Computed values

formula  case  theory  remark  Si–O distance for the scissile bond (attacked to departing atom) [angstrom]  Si(attacked)–N(molecule) distance [angstrom]  internuclear distance r from the transferred H to the N of the attacking molecule [angstrom]  O···H distance (leaving atom to transferred atom) [angstrom]
compacted amorphous SiO2  reaction Si-O + NH3 → Si-NH2 + H-O of one molecule with one Si-O bond, at one 1.65 Å bond picked for a low transition state, with the attacked Si bonded to 4 O, and the leaving O to 2 Si at an angle of 123° to the bond, in the product  r2SCAN+rVV10  the glass is a bond-switching model  3.12  1.71  1.74  0.99